AgGa$_{2}$VO$_{6}$ (space group C2/c) by DFT (r2SCAN) => electron effective mass along [010] 1.7 mₑ, electron effective mass in a direction tilted 4 degrees from the c axis 2.8 mₑ, m$_{e}$* (4° from a*) 12 mₑ
Gd$_{2}$MnN$_{3}$ (space group Immm) by DFT (r2SCAN) => m$_{e}$* along a 0.73 mₑ, electron effective mass along c 0.99 mₑ, electron effective mass along [010] 2.0 mₑ
magnetoplumbite-type strontium dodecaaluminate by DFT (r2SCAN) => electron effective mass in the ab plane 0.42 mₑ, electron effective mass along c 0.55 mₑ
MnP$_{2}$O$_{8}$ (space group C2/c) by r2SCAN+U => m$_{e}$* along a 3.6 mₑ, electron effective mass along [010] 5.7 mₑ